DFT-r2SCAN predicts that YScRuRh [P4mm, no. 99] has a Rh 4d orbital occupancy per atom of 8.4 and an occupied Rh 4d band center relative to the Fermi level of -2.28 eV.